Relaxed structures from a DFT study of SiHCl3 adsorbed on α-cristobalite SiO2(101) with 4.9 F per nm²

They can include metastable forms and reference structures, such as a clean host or a free molecule. Learned potentials proposed many of the starting structures, and made any amorphous part.

A slab (Cl3F8H9O56Si33), relaxed in r2SCAN+rVV10 with the first 40 atoms held:
109
Lattice="12.8567 0 0 -2.0524 12.6918 0 0 0 29" pbc="T T F"
H 7.08 2.814 5
H 3.353 5.987 5
H -0.375 9.16 5
H 8.755 12.333 5
H 1.73 0.184 5.474
H 10.859 3.357 5.474
H 7.132 6.53 5.474
H 3.405 9.703 5.474
O 5.86 1.102 6.332
O 2.133 4.275 6.332
O 11.262 7.448 6.332
O 7.535 10.621 6.332
Si 6.589 2.542 6.355
Si 2.862 5.715 6.355
Si -0.866 8.888 6.355
Si 8.264 12.061 6.355
Si 2.254 0.294 6.843
O 9.267 0.518 6.773
Si 11.383 3.467 6.843
O 5.539 3.691 6.773
Si 7.656 6.64 6.843
O 1.812 6.864 6.773
Si 3.929 9.813 6.843
O 10.941 10.037 6.773
O 0 2.816 6.898
O 9.129 5.989 6.898
O 5.402 9.162 6.898
O 1.675 12.335 6.898
Si 5.232 0.017 7.345
O 2.383 1.84 7.29
Si 1.505 3.19 7.345
O 11.512 5.013 7.29
Si 10.634 6.363 7.345
O 7.785 8.186 7.29
Si 6.907 9.536 7.345
O 4.058 11.358 7.29
O 7.806 2.577 7.414
O 4.078 5.75 7.414
O 0.351 8.923 7.414
O 9.48 12.096 7.414
Si 9.104 1.718 7.845
Si 5.376 4.891 7.844
Si 1.65 8.064 7.846
Si 10.778 11.238 7.844
O 10.408 2.673 7.866
O 6.68 5.846 7.866
O 2.953 9.02 7.865
O -0.774 12.192 7.865
O 5.264 0.647 8.833
O 1.532 3.819 8.834
O 10.664 6.99 8.834
O 6.94 10.167 8.833
O 8.901 1.124 9.33
O 5.173 4.295 9.328
O 1.455 7.466 9.33
O 10.574 10.646 9.329
Si 4.702 0.37 10.32
O 0.23 2.108 10.314
Si 0.973 3.543 10.322
O 9.361 5.279 10.315
Si 10.106 6.713 10.322
O 5.634 8.453 10.3
Si 6.377 9.888 10.318
O 1.903 11.629 10.308
O 3.661 1.531 10.729
O -0.074 4.698 10.735
O 9.061 7.872 10.731
O 5.332 11.045 10.728
Si 9.506 1.276 10.822
Si 5.781 4.449 10.819
Si 2.057 7.623 10.824
Si -1.676 10.8 10.821
O 10.976 0.615 10.895
O 7.25 3.784 10.892
O 3.529 6.968 10.908
O -0.207 10.14 10.887
O 9.651 2.829 11.24
O 5.933 6.004 11.228
O 2.195 9.181 11.227
O -1.53 12.353 11.239
Si 12.485 0.994 11.309
Si 8.758 4.164 11.307
Si 5.043 7.34 11.303
Si 1.302 10.513 11.303
O 5.912 0.403 11.387
O 2.186 3.579 11.386
O 11.316 6.75 11.388
O 7.583 9.918 11.389
O 8.519 0.502 11.831
Si 3.495 2.735 11.793
O 4.793 3.683 11.831
Si -0.232 5.905 11.798
O 1.074 6.839 11.825
Si 8.895 9.077 11.793
O 10.188 10.03 11.825
Si 5.167 12.247 11.794
F 12.524 1.565 12.773
F 8.796 4.734 12.772
F 5.114 7.913 12.766
F 1.353 11.094 12.764
F 3.292 2.144 13.23
F -0.433 5.314 13.235
F 8.702 8.487 13.232
F 4.964 11.655 13.23
Cl -0.663 8.745 14.135
Cl 2.608 8.429 14.624
Si 0.841 8.906 15.503
Cl 0.909 10.806 16.197
H 0.578 7.979 16.607

A slab (Cl3F8H9O56Si33), relaxed in r2SCAN+rVV10 with the first 40 atoms held:
109
Lattice="12.8567 0 0 -2.0524 12.6918 0 0 0 29" pbc="T T F"
H 7.08 2.814 5
H 3.353 5.987 5
H -0.375 9.16 5
H 8.755 12.333 5
H 1.73 0.184 5.474
H 10.859 3.357 5.474
H 7.132 6.53 5.474
H 3.405 9.703 5.474
O 5.86 1.102 6.332
O 2.133 4.275 6.332
O 11.262 7.448 6.332
O 7.535 10.621 6.332
Si 6.589 2.542 6.355
Si 2.862 5.715 6.355
Si -0.866 8.888 6.355
Si 8.264 12.061 6.355
Si 2.254 0.294 6.843
O 9.267 0.518 6.773
Si 11.383 3.467 6.843
O 5.539 3.691 6.773
Si 7.656 6.64 6.843
O 1.812 6.864 6.773
Si 3.929 9.813 6.843
O 10.941 10.037 6.773
O 0 2.816 6.898
O 9.129 5.989 6.898
O 5.402 9.162 6.898
O 1.675 12.335 6.898
Si 5.232 0.017 7.345
O 2.383 1.84 7.29
Si 1.505 3.19 7.345
O 11.512 5.013 7.29
Si 10.634 6.363 7.345
O 7.785 8.186 7.29
Si 6.907 9.536 7.345
O 4.058 11.358 7.29
O 7.806 2.577 7.414
O 4.078 5.75 7.414
O 0.351 8.923 7.414
O 9.48 12.096 7.414
Si 9.104 1.718 7.845
Si 5.376 4.891 7.844
Si 1.65 8.064 7.846
Si 10.778 11.238 7.845
O 10.408 2.673 7.866
O 6.68 5.846 7.866
O 2.953 9.02 7.865
O -0.774 12.192 7.865
O 5.263 0.646 8.833
O 1.533 3.819 8.834
O 10.662 6.991 8.834
O 6.941 10.169 8.832
O 8.9 1.124 9.33
O 5.173 4.295 9.329
O 1.456 7.469 9.332
O 10.575 10.646 9.33
Si 4.7 0.371 10.32
O 0.227 2.11 10.313
Si 0.971 3.545 10.321
O 9.355 5.282 10.313
Si 10.103 6.715 10.321
O 5.632 8.455 10.297
Si 6.377 9.889 10.317
O 1.9 11.63 10.308
O 3.66 1.534 10.728
O -0.076 4.7 10.73
O 9.059 7.875 10.73
O 5.332 11.047 10.726
Si 9.504 1.278 10.823
Si 5.779 4.451 10.819
Si 2.055 7.627 10.827
Si -1.678 10.802 10.822
O 10.973 0.617 10.898
O 7.247 3.786 10.895
O 3.528 6.972 10.914
O -0.209 10.142 10.895
O 9.649 2.832 11.238
O 5.931 6.006 11.227
O 2.192 9.183 11.233
O -1.533 12.355 11.239
Si 12.482 0.997 11.309
Si 8.755 4.166 11.308
Si 5.043 7.344 11.303
Si 1.3 10.517 11.308
O 5.909 0.402 11.388
O 2.182 3.579 11.387
O 11.313 6.75 11.385
O 7.581 9.92 11.389
O 8.516 0.506 11.832
Si 3.492 2.736 11.793
O 4.789 3.686 11.832
Si -0.236 5.906 11.796
O 1.07 6.84 11.825
Si 8.893 9.079 11.794
O 10.187 10.032 11.828
Si 5.166 12.249 11.793
F 12.524 1.568 12.773
F 8.796 4.736 12.772
F 5.122 7.921 12.764
F 1.354 11.105 12.766
F 3.291 2.144 13.229
F -0.436 5.311 13.231
F 8.698 8.49 13.232
F 4.963 11.654 13.228
Cl -0.672 8.733 14.128
Cl 2.604 8.41 14.598
Si 0.789 8.386 15.508
Cl 0.479 6.578 16.364
H 0.737 9.44 16.525

A slab (Cl3F8H9O56Si33), relaxed in r2SCAN+rVV10 with the first 40 atoms held:
109
Lattice="12.8567 0 0 -2.0524 12.6918 0 0 0 29" pbc="T T F"
H 7.08 2.814 5
H 3.353 5.987 5
H -0.375 9.16 5
H 8.755 12.333 5
H 1.73 0.184 5.474
H 10.859 3.357 5.474
H 7.132 6.53 5.474
H 3.405 9.703 5.474
O 5.86 1.102 6.332
O 2.133 4.275 6.332
O 11.262 7.448 6.332
O 7.535 10.621 6.332
Si 6.589 2.542 6.355
Si 2.862 5.715 6.355
Si -0.866 8.888 6.355
Si 8.264 12.061 6.355
Si 2.254 0.294 6.843
O 9.267 0.518 6.773
Si 11.383 3.467 6.843
O 5.539 3.691 6.773
Si 7.656 6.64 6.843
O 1.812 6.864 6.773
Si 3.929 9.813 6.843
O 10.941 10.037 6.773
O 0 2.816 6.898
O 9.129 5.989 6.898
O 5.402 9.162 6.898
O 1.675 12.335 6.898
Si 5.232 0.017 7.345
O 2.383 1.84 7.29
Si 1.505 3.19 7.345
O 11.512 5.013 7.29
Si 10.634 6.363 7.345
O 7.785 8.186 7.29
Si 6.907 9.536 7.345
O 4.058 11.358 7.29
O 7.806 2.577 7.414
O 4.078 5.75 7.414
O 0.351 8.923 7.414
O 9.48 12.096 7.414
Si 9.104 1.718 7.844
Si 5.377 4.891 7.846
Si 1.649 8.065 7.844
Si 10.778 11.237 7.845
O 10.408 2.673 7.866
O 6.68 5.848 7.865
O 2.953 9.019 7.865
O -0.774 12.192 7.866
O 5.259 0.646 8.834
O 1.535 3.817 8.834
O 10.667 6.995 8.832
O 6.937 10.164 8.834
O 8.901 1.12 9.328
O 5.184 4.293 9.33
O 1.444 7.473 9.329
O 10.575 10.643 9.33
Si 4.699 0.373 10.322
O 0.229 2.108 10.314
Si 0.976 3.542 10.322
O 9.357 5.283 10.297
Si 10.103 6.716 10.317
O 5.628 8.46 10.318
Si 6.377 9.892 10.322
O 1.905 11.628 10.314
O 3.651 1.526 10.733
O -0.069 4.702 10.728
O 9.059 7.875 10.726
O 5.337 11.055 10.728
Si 9.509 1.278 10.818
Si 5.783 4.45 10.825
Si 2.049 7.628 10.82
Si -1.675 10.796 10.822
O 10.977 0.612 10.892
O 7.256 3.795 10.911
O 3.519 6.968 10.889
O -0.206 10.135 10.894
O 9.661 2.833 11.222
O 5.921 6.008 11.226
O 2.197 9.181 11.238
O -1.53 12.35 11.238
Si 12.485 0.992 11.307
Si 8.771 4.168 11.301
Si 5.027 7.339 11.305
Si 1.303 10.514 11.308
O 5.912 0.409 11.386
O 2.184 3.577 11.389
O 11.307 6.744 11.39
O 7.588 9.925 11.388
O 8.519 0.515 11.832
Si 3.493 2.732 11.799
O 4.798 3.667 11.823
Si -0.236 5.905 11.793
O 1.055 6.861 11.825
Si 8.895 9.077 11.793
O 10.195 10.023 11.832
Si 5.169 12.258 11.793
F 12.523 1.561 12.772
F 8.848 4.741 12.764
F 5.077 7.91 12.773
F 1.343 11.084 12.773
F 3.293 2.138 13.235
F -0.428 5.314 13.231
F 8.69 8.484 13.229
F 4.967 11.665 13.229
Cl 3.064 5.589 14.134
Cl 6.332 5.197 14.61
Si 4.607 5.878 15.437
H 4.727 7.309 15.726
Cl 4.223 4.856 17.143
